| compound | system | method | remark | result |
|---|---|---|---|---|
| non-crystalline Ga2O3 | Ga atom (with a share of the trapped electrons; neighbours O at 1.86, 1.92 and 1.94 Å; nearest metal Ga at 2.41 Å; 2.48 Å from the defect) at interstitial H (charge -1; as a hydroxyl; nearest metals Ga at 2.5 Å, Ga at 2.6 Å, Ga at 2.6 Å, Ga at 2.7 Å and Ga at 3.0 Å) | HSE06 on r2SCAN geometries | such values missed their lab check; a learned potential made the glass; metals trap two of the electrons, and in HSE06 such forms are almost never as stable as charge +1; the sign means little, as η is near 1 | C_Q (e²qQ/h) of ⁷¹Ga 29.9 MHz; EFG asymmetry parameter η 0.90 |
| low-density amorphous InGaZnO4 (4.75 g/cm³) | Ga atom (bonded to 4 O at 1.82 to 1.89 Å), quenched structure 8, no defects | LAK on r2SCAN geometries | such values missed their lab check; a learned potential made the glass | C_Q (e²qQ/h) of ⁷¹Ga -19.8 MHz |
| non-crystalline In–Ga–Zn oxide with [In]:[Ga]:[Zn] = 1:3:2 | Ga atom (bonded to 5 O; 3.40 Å from the defect) at an O vacancy (charge +2; the missing O was bonded to 2 In and 1 Zn; nearest metals In at 2.2 Å, In at 2.5 Å, Zn at 2.7 Å, Ga at 3.4 Å and Ga at 3.5 Å) | r2SCAN meta-GGA | such values missed their lab check; a learned potential made the glass; includes a lasting rearrangement of the glass | C_Q (e²qQ/h) of ⁷¹Ga -20.0 MHz; EFG asymmetry parameter η 0.29 |
| non-crystalline In–Ga–Zn oxide with [In]:[Ga]:[Zn] = 2:1:1 | Ga atom (with a share of the trapped electrons; neighbours O at 1.85, 1.87 and 1.90 Å; nearest metal In at 2.80 Å; 1.52 Å from the defect) at an O vacancy holding one H (charge -1; as H on metal; the missing O was bonded to 2 In and 1 Ga; nearest metals Ga at 1.5 Å, In at 1.7 Å, In at 2.3 Å, Ga at 3.8 Å and In at 3.9 Å) | LAK on r2SCAN geometries | such values missed their lab check; a learned potential made the glass; metals trap two of the electrons, and in HSE06 such forms are almost never as stable as charge +1 | C_Q (e²qQ/h) of ⁷¹Ga -8.9 MHz; EFG asymmetry parameter η 0.53 |